With DD-r2SCANH with spin-orbit coupling, we obtain for Sr2ZrSiO6 (space group Fm-3m) a calculated VBM–CBM gap of 6.55 eV.
Calculations on the (01-15) facet of MoHg7As7P6 (space group R3) with r2SCAN+rVV10 (remark: perhaps lowered by a distortion) yield a surface energy γ of 0.37 J/m2.